hexagonal DyCuAl (P-62m, No. 189) was studied in DFT-r2SCAN, where its R(450 nm) equals 54 %, its R(550 nm) equals 53 %, its R(633 nm) equals 53 % and its R(650 nm) equals 54 %. Within DFT-r2SCAN, tetragonal Pd6GaAs (P4/mmm, No. 123) is found to have a R(450 nm) of 66 %, a R(550 nm) of 66 %, a R(633 nm) of 66 % and a R(650 nm) of 66 %. tetragonal Zr3Ru2Zn (P4/mmm, No. 123) was studied in DFT-r2SCAN, where its R(450 nm) equals 49 %, its R(550 nm) equals 55 %, its R(633 nm) equals 58 % and its R(650 nm) equals 58 %. Within DFT-r2SCAN, PrAu2In (Fm-3m) is found to have a R(450 nm) of 42 %, a R(550 nm) of 67 %, a R(633 nm) of 76 % and a R(650 nm) of 77 %. orthorhombic YZr2In (Cmcm, No. 63) was studied in DFT-r2SCAN, where its R(450 nm) equals 48 %, its R(550 nm) equals 48 %, its R(633 nm) equals 50 % and its R(650 nm) equals 53 %. Within DFT-r2SCAN, Mg2ZrIr (F-43m) is found to have a R(450 nm) of 60 %, a R(550 nm) of 55 %, a R(633 nm) of 49 % and a R(650 nm) of 48 %. tetragonal Rh2TaAl (I4/mmm, No. 139) was studied in DFT-r2SCAN, where its R(450 nm) equals 51 %, its R(550 nm) equals 50 %, its R(633 nm) equals 49 % and its R(650 nm) equals 49 %. Within r2SCAN+rVV10, PdSeS (P3m1) is found to have a R(450 nm) of 67 %, a R(550 nm) of 66 %, a R(633 nm) of 62 % and a R(650 nm) of 62 %. monoclinic YAu8Ga2 (C2/m, No. 12) was studied in DFT-r2SCAN, where its R(450 nm) equals 62 %, its R(550 nm) equals 66 %, its R(633 nm) equals 69 % and its R(650 nm) equals 69 %. tetragonal MnIr3Al2 (P4/mmm, No. 123) was studied in DFT-r2SCAN, where its R(450 nm) equals 47 %, its R(550 nm) equals 49 %, its R(633 nm) equals 49 % and its R(650 nm) equals 50 %. hexagonal Pr2Zn6Ge3 (P-62m, No. 189) was studied in DFT-r2SCAN, where its R(450 nm) equals 61 %, its R(550 nm) equals 61 %, its R(633 nm) equals 60 % and its R(650 nm) equals 60 %. Within DFT-r2SCAN, tetragonal RuPdAl2 (P4/mmm, No. 123) is found to have a R(450 nm) of 44 %, a R(550 nm) of 50 %, a R(633 nm) of 54 % and a R(650 nm) of 54 %. BaAu6Sb2 (P4/mmm) was studied in DFT-r2SCAN, where its R(450 nm) equals 56 %, its R(550 nm) equals 53 %, its R(633 nm) equals 52 % and its R(650 nm) equals 51 %. Y3PdPtAgIn3 (P-6) was studied in DFT-r2SCAN, where its R(450 nm) equals 47 %, its R(550 nm) equals 53 %, its R(633 nm) equals 55 % and its R(650 nm) equals 55 %. hexagonal Ti3N2S (P63/mmc, No. 194) was studied in DFT-r2SCAN, where its R(450 nm) equals 57 %, its R(550 nm) equals 73 %, its R(633 nm) equals 77 % and its R(650 nm) equals 78 %. Within DFT-r2SCAN, monoclinic AgAu2Zn2 (C2/m, No. 12) is found to have a R(450 nm) of 68 %, a R(550 nm) of 72 %, a R(633 nm) of 78 % and a R(650 nm) of 80 %. orthorhombic NiRhGe (Pnma, No. 62) was studied in DFT-r2SCAN, where its R(450 nm) equals 48 %, its R(550 nm) equals 47 %, its R(633 nm) equals 53 % and its R(650 nm) equals 54 %. Within DFT-r2SCAN, YHfPt (Pnma) is found to have a R(450 nm) of 38 %, a R(550 nm) of 45 %, a R(633 nm) of 50 % and a R(650 nm) of 50 %. VCu3Zn2 (P4/mmm) was studied in DFT-r2SCAN, where its R(450 nm) equals 59 %, its R(550 nm) equals 57 %, its R(633 nm) equals 60 % and its R(650 nm) equals 61 %. Within DFT-r2SCAN, tetragonal Rh5SnGe (P4/mmm, No. 123) is found to have a R(450 nm) of 62 %, a R(550 nm) of 60 %, a R(633 nm) of 61 % and a R(650 nm) of 63 %. Within DFT-r2SCAN, TaNiAs2 (Pnma) is found to have a R(450 nm) of 45 %, a R(550 nm) of 46 %, a R(633 nm) of 49 % and a R(650 nm) of 50 %. trigonal Sc3Rh4Ga2 (P-3m1, No. 164) was studied in DFT-r2SCAN, where its R(450 nm) equals 43 %, its R(550 nm) equals 48 %, its R(633 nm) equals 55 % and its R(650 nm) equals 55 %. Within DFT-r2SCAN, tetragonal Ca2YRh4Sb3 (P-4m2, No. 115) is found to have a R(450 nm) of 43 %, a R(550 nm) of 43 %, a R(633 nm) of 50 % and a R(650 nm) of 50 %. Ba2GdO4 (I4/mmm) was studied in DFT-r2SCAN, where its R(450 nm) equals 4 %, its R(550 nm) equals 31 %, its R(633 nm) equals 29 % and its R(650 nm) equals 29 %.